Calculated properties

Calculations on an As vacancy complexed with 2 F near the Al2O3/Ga-terminated GaAs(001) heterointerface (d = 1.7 Å into GaAs, measured from interface 1 (Al2O3 on the upper, cation-terminated (001) face of GaAs)) with DFT-r2SCAN (remark: one site in one model; the defect moves or rebonds away from this site; not checked against measurements) yield a binding energy (positive if bound) relative to 2 separate atoms of interstitial F 8.4 Å into the GaAs (Fermi level at the CBM of GaAs) of 3.02 eV.